First-principles data

crystal & system & functional & remark & result \\
\hline
InGaZnO$_4$ (amorphous) & O atom (bonded to 2 In and 1 Zn; 2.78 Å from the defect) at interstitial H (charge -1; as H on metal; nearest metals Ga at 1.6 Å, Zn at 1.7 Å, In at 2.9 Å, Zn at 3.0 Å and Zn at 3.5 Å) & DFT (r2SCAN) & not checked against measurements; a learned potential made the glass; usually not the lowest form at this charge; includes a lasting rearrangement of the glass; without the cell's charged background, about 0.2 eV higher per unit of positive charge; with the core hole its sign may differ & ΔE$_B$(O 1s, initial state) with respect to the pristine-film O average -0.26 eV; O 1s BE shift (initial state only, same atom, defective minus pristine) 0.03 eV \\
a-In–Ga–Zn–O with cation ratio In:Ga:Zn = 4:2:3 & O atom (bonded to 2 In and 1 Zn; to 3 In and 1 Zn without the defect; 2.43 Å from the defect) at an O vacancy (charge +2; the missing O was bonded to 1 In, 1 Ga and 2 Zn; nearest metals Zn at 2.1 Å, In at 2.5 Å, Ga at 2.6 Å, Zn at 2.7 Å and Zn at 3.5 Å) & DFT (r2SCAN) & not checked against measurements; a learned potential made the glass; includes a lasting rearrangement of the glass; without the cell's charged background, about 0.2 eV higher per unit of positive charge; with the core hole its sign may differ & ΔE$_B$(O 1s, initial state) with respect to the pristine-film O average 0.50 eV; O 1s BE shift (initial state only, same atom, defective minus pristine) -0.01 eV \\
amorphous oxide of In and Zn in the atomic ratio 1:5 & O atom (bonded to 4 Zn; 3.00 Å from the defect) at an O vacancy (charge +2; the missing O was bonded to 4 Zn; nearest metals Zn at 2.0 Å, Zn at 2.4 Å, Zn at 2.4 Å, Zn at 2.5 Å and Zn at 3.2 Å) & DFT (r2SCAN) & not checked against measurements; a learned potential made the glass; includes a lasting rearrangement of the glass; without the cell's charged background, about 0.2 eV higher per unit of positive charge; with the core hole its sign may differ & ΔE$_B$(O 1s, initial state) with respect to the pristine-film O average 0.53 eV; O 1s BE shift (initial state only, same atom, defective minus pristine) 0.51 eV \\
a-In–Ga–Zn–O with cation ratio In:Ga:Zn = 1:1:2 & O atom (bonded to 2 In and 2 Zn; 2.50 Å from the defect) at interstitial H (charge -1; as H on metal; nearest metals Zn at 1.8 Å, In at 1.9 Å, Zn at 2.9 Å, Ga at 3.0 Å and Zn at 3.2 Å) & DFT (r2SCAN) & not checked against measurements; a learned potential made the glass; usually not the lowest form at this charge; without the cell's charged background, about 0.2 eV higher per unit of positive charge; with the core hole its sign may differ & ΔE$_B$(O 1s, initial state) with respect to the pristine-film O average -0.15 eV; O 1s BE shift (initial state only, same atom, defective minus pristine) -0.29 eV \\
a-In–Ga–Zn–O with cation ratio In:Ga:Zn = 1:3:2 & interstitial H (charge -1; with two electrons trapped on metals) & DFT (r2SCAN) & not checked against measurements; a learned potential made the glass; without the cell's charged background, about 0.2 eV higher per unit of positive charge; with the core hole its sign may differ; some sites may ionize in a larger cell; some sites include a lasting rearrangement of the glass; most sites are probably less stable than at charge +1 & initial-state O 1s ⟨E$_B$(with defect) − E$_B$(without defect)⟩ over the same non-OH O atoms within 4 Å of the defect (average of 21 sites) -0.06 eV; initial-state O 1s BE shift (avg. over non-OH O within 4 Å of the defect vs. same atoms without it, min. of 21 sites) -0.24 eV; initial-state O 1s core-electron binding energy shift (ΔCEBE) from the same atoms in the defect-free host, averaged over non-hydroxyl O within 4 Å of the defect, maximum of 21 sites sampled 0.16 eV \\
a-In–Ga–Zn–O with cation ratio In:Ga:Zn = 2:2:1 & O atom (bonded to 1 In and 2 Ga; 3.00 Å from the defect) at interstitial H (charge -1; as H on metal; nearest metals In at 1.9 Å, In at 2.0 Å, Ga at 2.8 Å, Ga at 3.0 Å and In at 3.3 Å) & DFT (r2SCAN) & not checked against measurements; a learned potential made the glass; usually not the lowest form at this charge; without the cell's charged background, about 0.2 eV higher per unit of positive charge; with the core hole its sign may differ & ΔE$_B$(O 1s, initial state) with respect to the pristine-film O average 0.05 eV; O 1s BE shift (initial state only, same atom, defective minus pristine) -0.09 eV \\
amorphous In-Zn oxide (In:Zn = 1:3) & O atom (bonded to 1 In and 3 Zn; to 1 In and 4 Zn without the defect; 3.70 Å from the defect) at an O vacancy (charge +2; the missing O was bonded to 2 In and 2 Zn; nearest metals In at 2.2 Å, Zn at 2.5 Å, Zn at 2.5 Å, In at 2.7 Å and In at 3.2 Å) & DFT (r2SCAN) & not checked against measurements; a learned potential made the glass; without the cell's charged background, about 0.2 eV higher per unit of positive charge; with the core hole its sign may differ & ΔE$_B$(O 1s, initial state) with respect to the pristine-film O average 0.01 eV; O 1s BE shift (initial state only, same atom, defective minus pristine) 0.15 eV \\
a-In–Ga–Zn–O with cation ratio In:Ga:Zn = 1:3:6 & O atom (bonded to 1 Ga and 3 Zn; 3.28 Å from the defect) at interstitial H (charge -1; as a hydroxyl; nearest metals Ga at 2.3 Å, Zn at 2.4 Å, Zn at 2.7 Å, Zn at 2.8 Å and In at 3.0 Å) & DFT (r2SCAN) & not checked against measurements; a learned potential made the glass; metals trap two of the electrons, and in HSE06 such forms are almost never as stable as charge +1; without the cell's charged background, about 0.2 eV higher per unit of positive charge; with the core hole its sign may differ & ΔE$_B$(O 1s, initial state) with respect to the pristine-film O average 0.66 eV; O 1s BE shift (initial state only, same atom, defective minus pristine) 0.29 eV \\
a-In–Ga–Zn–O with cation ratio In:Ga:Zn = 1:1:4 & O atom (bonded to 3 In and 1 Ga; 2.83 Å from the defect) at an O vacancy (charge +2; the missing O was bonded to 1 In and 3 Zn; nearest metals Zn at 2.4 Å, Zn at 2.4 Å, Zn at 2.4 Å, In at 2.6 Å and Zn at 3.1 Å) & DFT (r2SCAN) & not checked against measurements; a learned potential made the glass; includes a lasting rearrangement of the glass; without the cell's charged background, about 0.2 eV higher per unit of positive charge; with the core hole its sign may differ & ΔE$_B$(O 1s, initial state) with respect to the pristine-film O average 0.42 eV; O 1s BE shift (initial state only, same atom, defective minus pristine) 0.31 eV \\
a-In–Ga–Zn–O with cation ratio In:Ga:Zn = 4:1:1 & O atom (of a hydroxyl; neighbours Ga at 1.90 Å (which has 4 O), Zn at 2.10 Å (5 O); H at 0.977 Å; 0.98 Å from the defect) at interstitial H (charge -1; as a hydroxyl; nearest metals Ga at 2.3 Å, In at 2.4 Å, In at 2.6 Å, Zn at 2.7 Å and In at 2.7 Å) & DFT (r2SCAN) & not checked against measurements; a learned potential made the glass; metals trap two of the electrons, and in HSE06 such forms are almost never as stable as charge +1; without the cell's charged background, about 0.2 eV higher per unit of positive charge; with the core hole its sign may differ & ΔE$_B$(O 1s, initial state) with respect to the pristine-film O average 0.62 eV; O 1s BE shift (initial state only, same atom, defective minus pristine) 0.64 eV \\
a-In–Ga–Zn–O with cation ratio In:Ga:Zn = 5:1:6 & O atom (bonded to 1 In and 2 Zn; 3.16 Å from the defect) at an O vacancy holding one H (charge -1; as H on metal; the missing O was bonded to 1 In, 1 Ga and 1 Zn; nearest metals Ga at 1.6 Å, In at 2.2 Å, Zn at 2.9 Å, In at 3.3 Å and In at 3.5 Å) & DFT (r2SCAN) & not checked against measurements; a learned potential made the glass; it may ionize in a larger cell; metals trap two of the electrons, and in HSE06 such forms are almost never as stable as charge +1; without the cell's charged background, about 0.2 eV higher per unit of positive charge; with the core hole its sign may differ & ΔE$_B$(O 1s, initial state) with respect to the pristine-film O average -0.55 eV; O 1s BE shift (initial state only, same atom, defective minus pristine) -0.24 eV \\
a-In–Ga–Zn–O with cation ratio In:Ga:Zn = 5:1:3 & O atom (bonded to 2 In, 1 Ga and 1 Zn; 3.88 Å from the defect) at interstitial H (charge +1; as a hydroxyl; nearest metals In at 2.6 Å, Zn at 2.6 Å, In at 2.6 Å, In at 2.6 Å and In at 2.7 Å) & DFT (r2SCAN) & not checked against measurements; a learned potential made the glass; without the cell's charged background, about 0.2 eV higher per unit of positive charge; with the core hole its sign may differ & ΔE$_B$(O 1s, initial state) with respect to the pristine-film O average -0.01 eV; O 1s BE shift (initial state only, same atom, defective minus pristine) 0.12 eV \\
amorphous In-Ga-Zn oxide (In:Ga:Zn = 3:2:1) & O atom (bonded to 2 In, 1 Ga and 1 Zn; 3.86 Å from the defect) at interstitial H (charge -1; as H on metal; nearest metals In at 1.7 Å, In at 2.0 Å, Ga at 2.6 Å, Ga at 2.7 Å and Ga at 3.5 Å) & DFT (r2SCAN) & not checked against measurements; a learned potential made the glass; usually not the lowest form at this charge; without the cell's charged background, about 0.2 eV higher per unit of positive charge; with the core hole its sign may differ & ΔE$_B$(O 1s, initial state) with respect to the pristine-film O average 0.20 eV; O 1s BE shift (initial state only, same atom, defective minus pristine) -0.09 eV \\